Within r²SCAN, rhombohedral Na3Cr3VSe8 (space group R-3m) is found to have a minimum chromium–selenium bond distance d_min of 2.55 Å, a minimum vanadium–selenium bond distance d_min of 2.55 Å and a minimum sodium–selenium bond distance d_min of 2.96 Å.
Within r²SCAN, BaGd2ZnO5 (space group Pnma) is found to have an elastic modulus c11 of 233 GPa, an elastic modulus c12 of 74.1 GPa, an elastic modulus c13 of 95.4 GPa, an elastic modulus c22 of 280 GPa, an elastic modulus c23 of 72.6 GPa and an elastic modulus c33 of 206 GPa.
Within r2SCAN+rVV10, tetragonal Cs2TiI2Cl4 (space group I4/mmm) is found to have a Ti NQCC (absolute value) of 21.1 MHz, a max. NQR freq. (Ti) of 4.52 MHz, a V_zz at the I nucleus of 31.6 ×10²¹ V/m², an electric field gradient asymmetry η at the iodine nucleus of 0.00, an I NQCC (absolute value) of 526 MHz and a max. NQR freq. (I) of 158 MHz.
Within r²SCAN, monoclinic TiPt8Zn2 (space group C2/m) is found to have a density of states at the Fermi level with spin-orbit coupling of 0.85 per eV per atom and a spin-orbit-corrected cohesive energy E_coh of 4.95 eV atom⁻¹.
tetragonal K2CdFeF6 (space group I4/mmm) was studied in r2SCAN+U, where its electron eff. mass (ab plane) equals 0.52 m0 and its effective electron mass in the c direction equals 0.55 m0.
rhombohedral Ba2La2MnW2O12 (space group R-3m) was studied in r2SCAN+U shifted to the HSE06 gap, where its RI at 589 nm (polarization ⊥ c) equals 2.36 and its refractive index at 589 nm for light polarized along c equals 2.23.
cubic ZnTiF6 (space group Fm-3m) was studied in r²SCAN, where its minimum titanium–fluorine bond distance d_min equals 1.87 Å and its minimum zinc–fluorine bond distance d_min equals 2.01 Å.
Within r²SCAN, SrMgSF2 (space group P4mm) is found to have an ab-plane hole mass of 0.84 m0.
GdAuSe2 (space group P-421m) was studied in r²SCAN, where its ab-plane hole mass equals 0.73 m0 and its hole effective mass along the c axis equals 0.58 m0.
Within r²SCAN, orthorhombic TaRhIrPt (space group Pmmm) is found to have a 5d-projected local density of states at the Fermi level per eV per tantalum atom of 0.20, a 4d-projected local density of states at the Fermi level per eV per rhodium atom of 0.86, a 5d-projected local density of states at the Fermi level per eV per iridium atom of 0.73 and a 5d-projected local density of states at the Fermi level per eV per platinum atom of 0.55.
Within r²SCAN, monoclinic LiYW2O8 (space group P2/c) is found to have a computed direct gap E_g,dir with spin-orbit coupling included of 4.15 eV.
Within r²SCAN, hexagonal Hf6IrIn2 (space group P-62m) is found to have a V_zz at the In nucleus of 17.3 ×10²¹ V/m², an electric field gradient asymmetry η at the indium nucleus of 0.00, an In NQCC (absolute value) of 323 MHz and a max. NQR freq. (In) of 53.9 MHz.